DFT results

Compound, Symmetry, Functional, Calculated E_gap [eV]
monoclinic RaCuOsO5, No. 15, r2SCAN+U, 0.0
monoclinic C14H10MnN6O4, No. 9, HSE06, 3.6
monoclinic Ni4GeSi3, No. 6, HSE06, 0.0
Ba2MgFe2B2P4O18, P1, HSE06, 4.0